DFT (r2SCAN) gives CuGa₃O₆ (P2/c, no. 13) a formation energy of -1.69 eV/atom.

DFT (r2SCAN) gives AgGeSb₂ (I4̄2d, no. 122) a formation energy of 0.15 eV/atom.

DFT (r2SCAN) gives Ti₅Co₈Ir₂In₅ (I4/m, no. 87) a formation energy of -0.35 eV/atom.

DFT (r2SCAN) gives Mn₁₃Si₁₁N₂₄ (P4̄, no. 81) a formation energy of -0.99 eV/atom.

r2SCAN+rVV10 gives CdAlSbSe (Pca2₁, no. 29) a formation energy of -0.50 eV/atom.

DFT (r2SCAN) gives AlSi (P3̄, no. 147) a formation energy of 0.08 eV/atom.

DFT (r2SCAN) gives In2Ga3N5 (P21) a formation energy of -0.42 eV/atom.

r2SCAN+rVV10 predicts that Hf3MoAs6 (P21/m) has a formation energy of -0.79 eV/atom.